First-principles data

| Crystal | Space group | Case | Functional | Remark | Result |
|---|---|---|---|---|---|
| a-InGaZnO (In:Ga:Zn = 1:4:1) | - | Ga atom (bonded to 5 O; to 4 O without the defect; 2.28 Å from the defect) at interstitial H (charge +1; as a hydroxyl; nearest metals Ga at 2.3 Å, In at 2.5 Å, In at 2.5 Å, Ga at 2.6 Å and Ga at 2.8 Å) | DFT (r2SCAN) | such values missed their lab check; a learned potential made the glass | nuclear quadrupole coupling constant C_Q of ⁷¹Ga -28.3 MHz; η (EFG) 0.36 |
| InGaZnO4 (R3m) with Sb on 25% of the Zn sites (3.1×10²¹ cm⁻³) | - | crystal with Ga and Zn in separate layers, periodic array of neutral dopants, at the undoped r2SCAN lattice, site symmetry 1, no spin-orbit coupling | HSE06 on r2SCAN geometries | this method missed its lab check; the host is distorted throughout the cell; another form is close in energy, and other methods may prefer it | calculated carrier-induced bandgap shift at matched electron density (undoped host, uniform neutralising background) -0.244 eV; optical band gap widening (undoped host, same electron concentration, jellium background) 1.878 eV; optical mass m_opt with the donors replaced by host atoms and jellium at the same free-electron count 0.610 m_e; Drude plasma frequency of the pristine host with the same electron concentration and a uniform compensating background 2.63 eV |
| aqueous cleavage of the Si-O bond of Si(CH3)(OH)2-OH (a cluster model of a low-k organosilicate) by OH⁻ | - | 3 further explicit waters, etchant at 1 mol/L, associative path | ωB97M-V/C-PCM//B3LYP-D4 | this method missed its lab check; the change with temperature is unreliable | base-10 logarithm of the per-bond Eyring rate in s⁻¹ at 80 °C and an etchant concentration of 1 mol L⁻¹ 4.2 |
| α-Al2O3 | R-3c | zinc substitutional on aluminum next to a vacant oxygen site, charge +2, spin 1/2, about C1 symmetry, nucleus: Al with 6 O at 1.84 to 2.00 Å, 1.87 Å from the atom with the most spin | hybrid DFT (HSE06) | the isotropic part lacks core polarization | ²⁷Al principal hyperfine constant A_ii (smallest in magnitude) -10.9 MHz; aluminum-27 A-tensor principal value ranked second by magnitude -10.9 MHz; largest-magnitude principal component of A(²⁷Al) -12.2 MHz |
| a-InGaZnO (In:Ga:Zn = 3:2:1) | - | H atom (neighbours In at 1.83 Å (which has 5 O), In at 1.90 Å (5 O); nearest O at 2.40 and 2.44 Å) at interstitial H (charge -1; as H on metal; nearest metals In at 1.8 Å, In at 1.9 Å, Zn at 3.0 Å, In at 3.2 Å and Ga at 3.2 Å) | DFT (r2SCAN) | such values missed their lab check, which had only other elements; a learned potential made the glass; usually not the lowest form at this charge; includes a lasting rearrangement of the glass | ²H C_Q 0.083 MHz; η (EFG) 0.03 |
| elementary step IrH(PF3)4* → IrH(PF3)3* + PF3* on Si-terminated IrSi(011) (b < a < c setting) | - | - | harmonic transition-state theory on optB88-vdW//rev-vdW-DF2 | the same calculation in rev-vdW-DF2 missed its lab check on barriers | log10 k_f(200 °C) in s⁻¹ 9.5; log10 k_f(300 °C) in s⁻¹ 10.1; log10 k_f(400 °C) in s⁻¹ 10.5; log10(k_rev/s⁻¹) at 300 °C, per site at unit coverages -5.4; log10 of the reactive sticking coefficient at 300 °C -0.1 |
| SiGe (F-43m) with V replacing 1.56% of the Si atoms (3.7×10²⁰ cm⁻³) | - | ordered alloy, periodic array of neutral dopants, at the undoped r2SCAN lattice, no spin-orbit coupling | DFT (r2SCAN) | not checked against measurements | no. of itinerant holes per dopant atom 1 |
| a-InGaZnO (In:Ga:Zn = 1:1:2) | - | Zn atom (bonded to 5 O at 1.97 to 2.26 Å), defect-free, quenched sample 8 | LAK on r2SCAN geometries | such values missed their lab check; a learned potential made the glass | nuclear quadrupole coupling constant C_Q of ⁶⁷Zn 28.8 MHz |
| zinc blende Zn0.67Mg0.33O with Se on 8.33% of the anion sites | - | stress-free, one quasi-random Zn32Mg16O44Se4 cell | r2SCAN+rVV10 | - | volume/cation 24.76 Å3 |
| α-cristobalite SiO2(101) surface with 4.9 single silanol groups per nm² | - | band of the scissor of CH2 bonded to two C (one mode per cell) at the reacting site before the step O-Ru(EtCp)* + N2H4 → O-Ru(NHNH2)* + EtCpH (earlier: Ru(EtCp)(dmpd) binds at O-H and loses dmpd as Hdmpd; dmpd = 2,4-dimethylpentadienyl), 1.6 nm² cell | r2SCAN+rVV10 | not checked against measurements | per-cell infrared absorption intensity for light polarized normal to the surface 2.0 km/mol |
| clean Ge(100)-p(2×2) with buckled dimers | - | band of the rock of CH3 bonded to N (mixed with the rock of CH3 bonded to C; the lower in wavenumber of 2 such; 4 modes per cell) at the reacting site after the step Hf(NEtMe)4 → Hf(NEtMe)3* + NEtMe*, 1.3 nm² cell | r2SCAN+rVV10 | the product may have lower forms | intensity-weighted centroid of the harmonic frequencies 1121 cm-1; harmonic frequency of the deuterated isotopologue (D replacing H) 876 cm-1 |
| Ru | Fm-3m | in tension along [210], other stresses relaxed | DFT (r2SCAN) | this method missed its lab check; in r2SCAN an instability sets in before the peak | ideal tensile strength σ_ideal at the first Cauchy stress maximum 41.4 GPa; normalised ideal strength σ_id/E 0.096 |
| amorphous indium-zinc oxide (5:1 In:Zn) | - | O atom (neighbours Zn at 2.07 Å (which has 4 O), In at 2.16 Å (5 O), In at 2.19 Å (6 O), In at 2.33 Å (6 O)), defect-free, quenched sample 3, 1 eV broadening, energy scale calibrated to ZnO's measured peak | r2SCAN with a full core hole | not checked against measurements; a learned potential made the glass | σ_peak (O K-edge absorption, 1st of 3 peaks) 0.98 Mb; σ_peak (O K-edge, 2nd of 3 peaks) 1.02 Mb; O K-edge NEXAFS cross section at the 3rd of 3 maxima 0.77 Mb |
| monoclinic HfO2 | - | calcium substitutional on hafnium next to a vacant oxygen site, in its lowest form at each charge | DD-r2SCAN | not checked against measurements | min eig(P_ij), elastic dipole tensor, q = -2, E_F − E_VBM = 0 (positive for expansion) 4.3 eV; middle eigenvalue of the elastic dipole tensor, charge state -2, E_F at the valence band maximum (positive for lattice expansion) 7.0 eV; largest elastic dipole eigenvalue at charge -2, Fermi energy at the valence-band maximum (positive if the lattice expands) 16.7 eV |
| amorphous ZrSiO4 | - | reaction Si-O + NH3 → Si-NH2 + H-O of one molecule with one Si-O bond, at one 1.68 Å bond picked for a low product, with the attacked Si bonded to 4 O, and the leaving O to 1 Si and 2 Zr at angles of 101° and 129° to the bond | r2SCAN+rVV10 | not checked against measurements; a learned potential made the glass; other bonds change too; the search is unsure in glasses with a metal | relative energy ΔE of the reactant complex (free gas + empty glass = 0) -1.24 eV |
| Si(001)-(2×1) with SB steps lacking rebonded edge atoms and H passivation away from the reaction site | - | reaction Si3H8(g) → SiH(SiH3)2* + H* (dissociative adsorption) at two neighbouring atoms of a step's edge (bare Si and bare Si), 4.73 nm² cell | HSE06-D3(BJ)//r2SCAN+rVV10 | not checked against measurements | energy of adsorption before reaction, with negative values for bound states -0.75 eV; reaction energy from separated reactants to product -2.80 eV |
| ferroelectric Pca2_1 Hf0.5Zr0.5O2(001) film sandwiched between Ti-terminated TiN(111) electrodes under short-circuit conditions | - | 8 cation planes thick, ordered alloy, rock-salt TiN strained to fit the film, abrupt single-domain model, polarization counted from cubic fluorite, with 1/2 O removed and 1/2 F added for each outermost cation at its top interface, polarized toward the top interface, at the interface that the polarization points toward | r2SCAN+rVV10 | not checked against measurements; the film reconstructed here | d(outermost film cations–first electrode plane) 2.59 angstrom; buckling Δz of the first electrode plane 0.17 angstrom; Bader charge per unit area of the electrode half nearer the interface 3.79 e/nm²; avg. Bader charge, outermost film F -0.83 e; avg. Bader charge, outermost film O -1.43 e; furthest extent of the film's fluorine beyond its last cation layer towards the electrode 0.70 angstrom |
| amorphous gallium-zinc oxide (1:1 Ga:Zn) | - | Ga atom (bonded to 4 O; 3.75 Å from the defect) at an O vacancy with one H 2.2 Å away (charge -1; as H on metal; the missing O was bonded to 1 Ga and 3 Zn; the metals nearest to the vacant site are Ga at 1.5 Å, Zn at 1.7 Å, Zn at 1.8 Å, Zn at 2.0 Å and Ga at 3.3 Å) | DFT (r2SCAN) | not checked against measurements; a learned potential made the glass; metals trap two of the electrons; without the cell's charged background, about 0.2 eV higher per unit of positive charge; with the core hole its sign may differ | initial-state ΔBE(Ga 1s) vs. the Ga mean in the defect-free film 0.12 eV; initial-state Ga 1s core-level shift (CLS) from the same atom's binding energy in the pristine structure -0.12 eV |
| LaCl3(10-10) | - | reaction La* + 3 Cl* + 2 CH3COOH(g) → La vacancy + LaCl(CH3COO)2(g) + 2 HCl(g) at a top La atom (originally bonded to 8 Cl), 1.96 nm² cell | RPBE//r2SCAN+rVV10 | r2SCAN+rVV10 missed its lab check on which materials etch | overall ΔE per removed atom 2.00 eV |
| GaAs | - | copper substitutional on gallium next to a silicon substitutional on gallium, charge -1, Cs symmetry, local vibrational mode: the highest of 3 | PBEsol at r2SCAN's lattice | - | harmonic frequency calculated in the 64-atom host supercell with one k-point 368 cm-1 |
| β-Si3N4(10-10) covered with NH2 (4.5 nm⁻²) and NH (4.5 nm⁻²) | - | band of the rock of CH3 bonded to N (mixed with the antisymmetric N-C stretch of CH3 bonded to N; the 3rd highest in wavenumber of 3 such; 6 modes per cell) at the reacting site after the step N-H* + Hf(NMe2)4 → N-Hf(NMe2)3* + HNMe2, 1.3 nm² cell | DFT (PBEsol) | not checked against measurements; the product may have lower forms; rough, from few k-points | IR band intensity per simulation cell (sum over both field directions parallel to the surface) 22 km/mol |
| bare Al(111) surface | - | band of the antisymmetric Al-O stretch of O bonded to three Al (the lower in wavenumber of 2 such; one mode per cell) at the reacting site after the step MoO2Cl2 → MoOCl2* + O*, 1.1 nm² cell | r2SCAN+rVV10 | such values missed their lab check in r2SCAN+rVV10; the product may have lower forms | ω_harm 549 cm-1 |
| hexagonal La2O3 | - | cobalt substitutional on lanthanum, net spin 5 μB at charge +3 and 6 μB at charge +2 | HISS | the same atoms are lower as another defect; may be a broken-symmetry spin state; the spin is unsure; the host also self-traps holes; such values missed their lab check | vertical excitation energy from the VBM to the defect level, initial charge state +3 2.28 eV |
| amorphous In-Ga-Zn oxide (In:Ga:Zn = 2:3:1) | - | O atom (bonded to 2 In and 2 Ga; 2.79 Å from the defect) at interstitial H (charge +1; as a hydroxyl; nearest metals Ga at 2.5 Å, Zn at 2.6 Å, Zn at 2.8 Å, In at 2.9 Å and In at 2.9 Å) | HSE06 on r2SCAN geometries | such values missed their lab check; a learned potential made the glass; the sign means little, as η is near 1 | ¹⁷O NMR quadrupolar coupling parameter C_Q -2.87 MHz |
| magnesium adatom on niobium (110) | - | - | r2SCAN+rVV10 | - | distance to the closest Nb atom at the transition state for the easiest surface hop 2.85 angstrom; adatom height at the transition state of the easiest hop, relative to the clean surface's outermost atom 2.36 angstrom; q_Bader(TS), lowest-barrier hop 0.85 e; size of the adatom's Hirshfeld spin moment at the activated state of the easiest hop 0.00 μ_B |
| zinc-blende-type Al0.67Sc0.33N alloyed with Zn and Ti at cation fractions of 8.33% and 8.33%, respectively | - | stress-free, one quasi-random Al24Sc16Ti4Zn4N48 cell | r2SCAN+rVV10 | - | ECN of Al 4.0; mean bond distance of Al to its bonded neighbours 1.911 angstrom; ECN of Sc 3.9; mean bond distance of Sc to its bonded neighbours 2.072 angstrom; ECN of Zn 3.9; mean bond distance of Zn to its bonded neighbours 2.049 angstrom |
| CH3NH* → CH3N* + H* on θ-CuAl2(101) (Al/Cu-terminated) | - | - | harmonic transition-state theory on optB88-vdW//rev-vdW-DF2 | the same calculation in rev-vdW-DF2 missed its lab check on barriers | log10 k_f(200 °C) in s⁻¹ 1.1; log10 k_f(300 °C) in s⁻¹ 3.2; log10 k_f(400 °C) in s⁻¹ 4.7; log10(k_rev/s⁻¹) at 300 °C, per site at unit coverages 1.9 |
| zinc-blende SiC | - | nickel substitutional on silicon, 3C polytype, charge +1, spin 1/2, about C3v symmetry, nucleus: Si with 4 C at 1.87 to 1.89 Å, 3.13 Å from the atom with the most spin, mean of 3 alike | hybrid DFT (HSE06) | - | spin density integrated over the atom's Voronoi cell 0.012 electrons; atomic s spin population ρ_s (PAW sphere) 0.002 electrons; atomic p spin population ρ_p (PAW sphere) 0.005 electrons; N_d↑ − N_d↓ in the atom's PAW sphere 0.002 electrons |
| bilayer of α-In2Se3-type Al2Se3 (fourfold side down) sliding from AbBcA BcCaB to AbBcA CaAbC stacking | - | sites lettered from the bottom, anions in capitals | optB86b-vdW | not checked against measurements; rough, as the gap is nearly or fully closed | change in electrostatic potential difference across the slab (vacuum above minus vacuum below) 4.0 mV; switchable P_2D (half the absolute change in vertical dipole per area) 0.018 pC/m |
| Ga2O3 (amorphous) | - | Ga atom (with a share of the trapped electrons; neighbours O at 1.91, 2.01, 2.01, 2.09 and 2.13 Å; nearest metal Ga at 2.73 Å; 1.72 Å from the defect) at an O vacancy (charge 0; the missing O was bonded to 4 Ga; nearest metals Ga at 1.2 Å, Ga at 1.7 Å, Ga at 2.2 Å, Ga at 2.5 Å and Ga at 3.5 Å) | HSE06 ΔSCF on r2SCAN geometries | not checked against measurements; a learned potential made the glass | Ga 2p chemical shift in binding energy, referenced to the average of all Ga sites in the defect-free film -0.57 eV |
| gaseous V(SiH3)Cl3 | - | name: trichloro(silyl)vanadium | G0W0@ωB97X-D3(BJ)//ωB97X-D3(BJ) | not checked against measurements | binding energy of occupied level 7 counted down from the HOMO, degenerate levels counted once 12.6 eV; binding energy of occupied level 8 counted down from the HOMO, degenerate levels counted once 12.8 eV; binding energy of occupied level 9 counted down from the HOMO, degenerate levels counted once 12.9 eV; binding energy of occupied level 10 counted down from the HOMO, degenerate levels counted once 13.3 eV; binding energy of occupied level 11 counted down from the HOMO, degenerate levels counted once 13.3 eV; binding energy of occupied level 12 counted down from the HOMO, degenerate levels counted once 13.3 eV |
| hydroxylated bixbyite In2O3(111), with 3.4 bridging OH per nm² | - | etch step *In + *OH + HCl(g) → *In-Cl + H2O(g) (HCl turning OH into H2O), 1.78 nm² cell | r2SCAN+rVV10 | - | In-Cl distance of the newly formed bond in the product 2.82 angstrom |